Simulation summary

pristine wurtzite ZnO(10-10), Zn atom (in C2H5Zn; bonded to C, and to O of the surface) of the adsorbed product of the step ZnEt2 → ZnEt* + Et*, coverage 0.75 per nm² by PBEsol ΔSCF on r2SCAN+rVV10 geometries (remark: its lab check passed, but had no case like this; its calibration, in a metal, may not carry over; the product may have lower forms) -> core-level Zn 2p3/2 binding energy (from the vacuum level of the adsorbate-free surface, calibrated to one measured line) 1027.48 eV